Calculations on the (Vac(Hf) + Nb(Hf)) complex in monoclinic HfO2 (P21/c, no. 14) with HSE06 (remark: Nb_Hf–v_Hf can rearrange into a lower defect) yield a metastable E(1−/2−) - E_VBM of 1.69 eV, a metastable E_CBM - E(1−/2−) of 3.99 eV, a metastable E(2−/3−) - E_VBM of 1.64 eV and a metastable E_CBM - E(2−/3−) of 4.05 eV.